Computed values

Compound, Symmetry, Case, Functional, Remark, Result
ordered Sr₀.₂₅Ba₀.₇₅S, "Cmmm, #65", -, mBJ, doubtful, electron effective mass m* 0.52 mₑ
CdMgP₄Si₂, "I4̄, #82", (001) in-plane biaxial strain of -2.4%, HISS, -, average volume per atom 20 Å^3/atom
Ag₄Ba₃Se₆Sr, "Cm, #8", (100) in-plane biaxial strain of -1%, r2SCAN+D4, -, "calculated direct gap E_g,dir 1.520 eV"
In₃Rh₂, "P3̄m1, #164", at 8 GPa, rMS-RPBEl, -, average volume per atom 18 Å^3/atom